First-principles data

Calculations on a dilute Sn solute in laitakarite (Bi4Se3) (R-3m) with r2SCAN+rVV10 (remark: it replaces Bi; with a chemical potential of 0.0 eV for the replaced atom) yield an impurity solution energy relative to its pure element of -0.11 eV. Calculations on a dilute Zr-on-Mo substitution in beta-dimolybdenum nitride with r²SCAN (remark: with a chemical potential of 0.0 eV for the replaced atom) yield an impurity solution energy relative to its pure element of -1.85 eV. Calculations on Si as a dilute alloying solute in CaMg2Au (Cmcm, orthorhombic) with r²SCAN (remark: it replaces Au; with a chemical potential of -1.71 eV for the replaced atom) yield an impurity solution energy relative to its pure element of -0.74 eV. With r2SCAN+rVV10, we obtain for a dilute Cu solute in Nb3Te4 (P63/m) (remark: it replaces Nb; with a chemical potential of -0.65 eV for the replaced atom) an impurity solution energy relative to its pure element of 0.79 eV. Calculations on As as a dilute alloying solute in YPd2Ge2 (I4/mmm, tetragonal) with r²SCAN (remark: it replaces Ge; with a chemical potential of -0.35 eV for the replaced atom) yield an impurity solution energy relative to its pure element of -0.56 eV. Calculations on Ni as a dilute alloying solute in Ti3Sb (Pm-3n, cubic) with r²SCAN (remark: it replaces Sb; with a chemical potential of -1.78 eV for the replaced atom) yield an impurity solution energy relative to its pure element of -0.12 eV. Calculations on a dilute Cr solute in Mo3Al2C (P4132) with r²SCAN (remark: it replaces Mo; with a chemical potential of -0.2 eV for the replaced atom) yield an impurity solution energy relative to its pure element of -0.07 eV. With r²SCAN, we obtain for Ta as a dilute alloying solute in face-centered cubic aluminum (remark: it replaces Al) an impurity solution energy relative to its pure element of -0.75 eV, a solution energy at the solubility limit of 0.73 eV, a volume change of the host lattice of 1.6 Å³ per solute atom and a maximum binding energy between the solute and a neighbouring vacancy of -0.33 eV. With r²SCAN, we obtain for a dilute B solute on Si's site in LaMnSi2 (Cmcm) (remark: with a chemical potential of -0.33 eV for the replaced atom) an impurity solution energy relative to its pure element of 0.50 eV. Calculations on a dilute Ga solute in Y3Pd2Si3 (Cmcm) with r²SCAN (remark: it replaces Si; with a chemical potential of -1.31 eV for the replaced atom) yield an impurity solution energy relative to its pure element of -1.04 eV. With r²SCAN, we obtain for P as a dilute alloying solute in Cr23C6-type Co23B6 (remark: it replaces Co; with a chemical potential of 0.0 eV for the replaced atom) an impurity solution energy relative to its pure element of -0.80 eV. With r²SCAN, we obtain for Ga as a dilute alloying solute in ZrIn3 (I4/mmm, tetragonal) (remark: it replaces In; with a chemical potential of -0.13 eV for the replaced atom) an impurity solution energy relative to its pure element of -0.37 eV.